First-principles data

Q: What does r²SCAN give for AsRhY [P-62m]?
A: The absorption cross section per particle volume (C_abs/V) for a small sphere immersed in water, 400 to 700 nm is 12 μm²/μm³ and the absorption cross section per particle volume (C_abs/V) for a small sphere immersed in water, 700 to 1350 nm is 5.8 μm²/μm³.

Task: estimate the r²SCAN result for LaZnSi [I-4m2].
Answer: absorption cross section per particle volume (C_abs/V) for a small sphere immersed in water, 400 to 700 nm 14 μm²/μm³ and absorption cross section per particle volume (C_abs/V) for a small sphere immersed in water, 700 to 1350 nm 5.6 μm²/μm³